crystal & space group & case & functional & remark & result \\
\hline
hafnium titanate (HfTiO$_4$) & P$\bar{1}$, #2 & Al atom occupying a Ti lattice site & DFT-HSE06 & further charges may be stable & (-/+) thermodynamic transition level above the valence band edge 1.20 eV; (-/+) thermodynamic transition level below the conduction band edge 3.75 eV \\
Mg2P2Se6 & R-3 & F on Se's site & DFT-HSE06 & - & (0/+) thermodynamic transition level above the valence band edge 0.83 eV; (0/+) thermodynamic transition level below the conduction band edge 2.17 eV; (-/0) thermodynamic transition level above the valence band edge 0.83 eV; (-/0) thermodynamic transition level below the conduction band edge 2.17 eV \\